Cu(111) coating on rock salt-type HfN(110) by r2SCAN+rVV10 → reversible work per unit area to separate the interface into two free surfaces 3.10 J/m^2, W_adh (upper limit 2 × metal surface energy) 3.10 J/m^2, θc 48 deg, interfacial distance 2.18 Å
F-43m ZnSe(110) on R-3c AlF3(10-14) by r2SCAN+rVV10 → work per unit area to separate the interface into two free surfaces 0.54 J/m^2, shortest nearest-neighbor distance across the interface 2.07 Å, dipole-induced potential shift at the interface -1.46 eV
Hf₃Si₂(110) (P4/mbm)/CdP₂(100) (Pna2₁) interface by r2SCAN+rVV10 (remark: this method failed a lab check: work of separation) → work per unit area to separate the interface into two free surfaces 3.10 J/m^2
As₂Se₃(010) (P2₁/c)/K₂Pt(110) (Fm3̄m) interface by r2SCAN+rVV10 → work per unit area to separate the interface into two free surfaces 1.13 J/m^2, shortest nearest-neighbor distance across the interface 2.30 Å, dipole-induced potential shift at the interface 2.31 eV
Bi(0001) coating on cubic perovskite-type SrMoO₃(110) by r2SCAN+rVV10 → reversible work per unit area to separate the interface into two free surfaces 0.66 J/m^2, W_adh (upper limit 2 × metal surface energy) 0.62 J/m^2, interfacial distance 2.06 Å
AgInSe₂(103) (I4̄2d)/CaSO₄(001) (Cmcm) interface by r2SCAN+rVV10 → work per unit area to separate the interface into two free surfaces 0.27 J/m^2, shortest nearest-neighbor distance across the interface 2.49 Å, dipole-induced potential shift at the interface 0.48 eV
Pt₂Si(112) (I4/mmm)/ScAl₃(110) (Pm3̄m) interface by r2SCAN+rVV10 → work per unit area to separate the interface into two free surfaces 3.17 J/m^2, shortest nearest-neighbor distance across the interface 2.42 Å, ΔΦ (Pt₂Si relative to ScAl₃) 1.73 eV
Ru₅Si₃(110) (Pbam)/PbTe(110) (Fm3̄m) interface by r2SCAN+rVV10 (remark: this method failed a lab check: work of separation) → work per unit area to separate the interface into two free surfaces 2.01 J/m^2